First-principles data

DFT-PBEsol gives a neutral N interstitial in Nb2Ru in I4/mmm (27-atom cell) a N(E) within ~0.4 eV of EF of 0.824 states/eV per atom.
mBEEF gives hafnium replacing titanium (6-fold site) in Ti5PdSb2 in C2/c, #15 (1/20 substitution) a N(E) within ~0.4 eV of EF of 1.128 states/eV per atom.